CaScO2Cl (C2/m) | r2SCAN meta-GGA | elastic shear modulus: 25 GPa | Young's modulus: 66 GPa
ScPuO4 (R-3m) | r2SCAN meta-GGA | elastic shear modulus: 86 GPa | Young's modulus: 227 GPa
ThPdSi (I41md) | r2SCAN meta-GGA | magnetization M: 0.00 Bohr magnetons per atom
TiNa2F5 (P21/c) | r2SCAN meta-GGA | elongation of the equilibrium morphology: 1.26 | degree of flatness of the equilibrium particle shape: 1.04 | proportion of the equilibrium particle surface occupied by the dominant facet type: 39 % | area-weighted mean surface energy from the Wulff construction: 0.395 J/m^2 | E_f of a 5 nm nanoparticle: -3.307 eV per atom | sphericity of the equilibrium crystal shape: 0.88
Zn5Ca (P6/mmm) | r2SCAN+rVV10 | elongation of the equilibrium morphology: 1.14 | degree of flatness of the equilibrium particle shape: 1 | proportion of the equilibrium particle surface occupied by the dominant facet type: 39 % | area-weighted mean surface energy from the Wulff construction: 1.25 J/m^2 | E_f of a 5 nm nanoparticle: -0.098 eV per atom | sphericity of the equilibrium crystal shape: 0.97
MgLa2O2Se2 (P-4m2) | r2SCAN meta-GGA | volume per atom: 21.9 Å^3/atom
ZnAg3Ca2 (Cm) | r2SCAN meta-GGA | magnetization M: 0.00 Bohr magnetons per atom
NiAs-type magnesium telluride (11-24) | r2SCAN+rVV10 | surface formation energy: 0.54 J/m^2
NbBr4Cl (P-1) | r2SCAN+rVV10 | magnetization M: 0.00 Bohr magnetons per atom
spinel MgY2Te4 | r2SCAN+rVV10 | volume per atom: 34.8 Å^3/atom
TlSr16Sc15O40 (Cm) | r2SCAN meta-GGA | calculated band gap Eg: 3.39 eV
Ca4P2O (I4/mmm) | HSE06 with spin-orbit coupling where it matters, averaged at 300 K, over all directions | average effective mass of holes with the HSE06 hybrid functional: 0.86 mₑ
IrFeSr2O6 (P-1) | r2SCAN meta-GGA | theoretical density: 7.10 g/cm³ | energy relative to competing phases: -17 meV/atom | atomisation energy per atom: 5.32 eV per atom | electronic DOS g(EF): 0.20 per eV per atom
Mg3Ir2In2 (P63/mmc) | r2SCAN meta-GGA | bulk modulus: 103 GPa
ZnCu16Sr7O24 (Cm) | r2SCANh | magnetization M: 0.00 Bohr magnetons per atom
L12 Pd3Sn (Pm-3m), (211) surface | DFT-LDA | vacuum work function: 4.89 eV